Task: estimate the DFT (r2SCAN) result for Zn24Be3S26 (space group Cm, No. 8).
Answer: volume 19.4 Å³ per atom

Task: estimate the r2SCAN+rVV10 result for Ba3SbTe (space group P3m1, No. 156).
Answer: volume 50.3 Å³ per atom

Task: estimate the DFT (r2SCAN) result for Ag2HgGeS4 (space group I-42m).
Answer: volume 23.2 Å³ per atom

Task: estimate the DFT (r2SCAN) result for Pt5Au4 (space group I4/mmm, No. 139).
Answer: volume 16.2 Å³ per atom